Simulation summary

Within r2SCAN+SOC, the (001) surface plane of Zr2BN [Cmcm] (thickness t = 9.5 Å) (remark: doubtful: it includes the strain energy of another functional's geometry) is found to have a γ_surf of 2.57 J m⁻². Within mBEEF, the (010) surface plane of AcCN2F [P2_1/m] (thickness t = 12.3 Å) (remark: doubtful: it includes the strain energy of another functional's geometry) is found to have a γ_surf of 0.65 J m⁻².